Calculated properties

Calculations on tetragonal MnCaAs (P4/nmm, No. 129) (at 4.5 GPa) with PBEsol+DMFT yield a largest local d moment surviving at long times in the paramagnet of 2.587 μB and a maximum short-time (τ = 0) d-shell moment of 2.978 μB.

Calculations on rhombohedral LiGe2 (R-3m, No. 166) with PET-OMat-S (machine-learned potential) yield a volume of 19.9 Å3/atom.

With TPSS, we obtain for orthorhombic CoIr2Y2 (Immm, No. 71) (at 15 GPa) a volume of 17.6 Å3/atom.

Calculations on tetragonal CuFeAg2P2O8 (P-4, No. 81) with PET-OMat-S (machine-learned potential) (remark: doubtful: it relaxed to a cell whose proportions differ from the given one's by over 8%) yield a volume of 14.3 Å3/atom.

Calculations on tetragonal Ni2CrMg5O8 (P4/mmm, No. 123) with hybrid DFT (HSE06) yield a volume of 9.4 Å3/atom.

Calculations on tetragonal IrV5Si2 (P-4m2, No. 115) with PET-OMat-S (machine-learned potential) yield a volume of 13.0 Å3/atom.

Calculations on rhombohedral NiGeO3 (R-3, No. 148) with rigid-ion Morse (force field) yield a volume of 9.8 Å3/atom.

With DFT (PBEsol), we obtain for tetragonal Cu4Sc3 (I4/mmm, No. 139) an isotropic aggregate VS of 2.616 km/s and a Debye temperature (elastic) of 346.2 K.

With DFT (PBEsol), we obtain for orthorhombic ZrSnO3 (Amm2, No. 38) (+1% biaxial strain in the (010) plane, other dimensions held) a hole effective mass (harmonic mean over directions) of 0.563 m_0, an E(ε) − E(0) of 1.906 meV/atom and an average in-plane stress (tensile positive) of 2.501 GPa.

Calculations on orthorhombic Cu12AgNiGe2 (Imm2, No. 44) with PET-OMat-S (machine-learned potential) yield a volume of 12.6 Å3/atom.

With DFT (LDA), we obtain for monoclinic Ni7RuSi8 (Cm, No. 8) an average DOS within approximately ±0.4 eV of the Fermi level of 0.285 states/eV per atom.

With PET-OMat-S (machine-learned potential), we obtain for tetragonal Mg2EuGe2 (I4/mmm, No. 139) a minimum optical phonon frequency ω_min at the Γ point (imaginary modes negative) of 79.18 cm^-1.